First-principles data

sodium silver rhodium chloride (Na2AgRhCl6) (space group R3, No. 146) by HSE06 hybrid DFT → volume 25.5 Å³/atom
FHS (space group P212121, No. 19) by HSE06+D3 (remark: doubtful: two programs disagree under rVV10) → lattice constant b 6.096 Å